DFT results

* gallium zinc oxide (amorphous, 1 Ga per 5 Zn), Zn atom (bonded to 4 O; 3.40 Å from the defect) at an O vacancy (charge 0; the missing O was bonded to 2 Ga and 1 Zn; nearest metals Ga at 1.6 Å, Ga at 1.8 Å, Zn at 2.5 Å, Zn at 3.0 Å and Zn at 3.4 Å): LAK on r2SCAN geometries (remark: such values missed their lab check; a learned potential made the glass) nuclear quadrupole coupling constant C_Q of ⁶⁷Zn 26.2 MHz
* amorphous In-Zn oxide (In:Zn = 1:5), Zn atom (bonded to 4 O; 3.32 Å from the defect) at an O vacancy (charge +2; the missing O was bonded to 1 In and 3 Zn; nearest metals Zn at 2.2 Å, In at 2.3 Å, Zn at 2.3 Å, Zn at 2.5 Å and Zn at 3.3 Å): LAK on r2SCAN geometries (remark: such values missed their lab check; a learned potential made the glass) nuclear quadrupole coupling constant C_Q of ⁶⁷Zn 20.2 MHz
* gallium zinc oxide (amorphous, 1 Ga per 2 Zn), Zn atom (neighbours O at 1.89, 1.89, 2.13 and 2.14 Å; nearest metal Zn at 2.73 Å; 3.43 Å from the defect) at an O vacancy (charge +2; the missing O was bonded to 3 Zn; nearest metals Zn at 1.8 Å, Zn at 1.9 Å, Ga at 3.0 Å, Ga at 3.1 Å and Ga at 3.2 Å): r2SCAN (remark: such values missed their lab check; a learned potential made the glass; includes a lasting rearrangement of the glass) nuclear quadrupole coupling constant C_Q of ⁶⁷Zn -33.2 MHz, quadrupolar asymmetry 0.64